Calculated properties

## In2AlAs3 (space group P3m1)
GGA-PBEsol results
formation enthalpy: -0.25 eV/atom

## ordered HfGe0.5Si0.5O4 (space group I-4)
GGA-PBEsol results
remark: doubtful
formation enthalpy: -3.00 eV/atom

## Al3NAs2 (space group P3m1)
PET-MAD-S 1.6 (machine-learned potential) results
formation enthalpy: -0.54 eV/atom

## Y3CdAlS7 (space group P63)
GGA-PBEsol results
formation enthalpy: -1.64 eV/atom

## ScInAl2O6 (space group R3)
MACE-MPA-0 (machine-learned potential) results
formation enthalpy: -2.88 eV/atom

## Li4Ag2ZnSi (space group R3m)
GGA-PBEsol results
formation enthalpy: -0.25 eV/atom

## AgCo (space group R-3m)
PET-OMat-S (machine-learned potential) results
formation enthalpy: 0.43 eV/atom

## Hf2NbC2N (space group P3m1)
AM05 results
formation enthalpy: -1.13 eV/atom

## MoNbCo6 (space group P-6m2)
PET-OMat-S (machine-learned potential) results
formation enthalpy: -0.12 eV/atom

## Na2NiGaF7 (space group Imma)
PBE+U results
formation enthalpy: -2.85 eV/atom

## NiAg3 (space group Pmm2)
PET-OMat-S (machine-learned potential) results
formation enthalpy: 0.18 eV/atom

## RhTa3O8 (space group P2/m)
GGA-PBE results
formation enthalpy: -2.27 eV/atom

## SbB3N4 (space group Pmm2)
LDA results
remark: doubtful: it includes the strain energy of another functional's geometry
formation enthalpy: -0.31 eV/atom

## Li2Zn2InSb (space group R3m)
LDA results
formation enthalpy: -0.21 eV/atom

## Re3VS5Se3 (space group P3m1)
GGA-PBE results
remark: doubtful: it includes the strain energy of another functional's geometry
formation enthalpy: -0.36 eV/atom

## SnCd2Se2Te (space group Immm)
MACE-MPA-0 (machine-learned potential) results
formation enthalpy: -0.41 eV/atom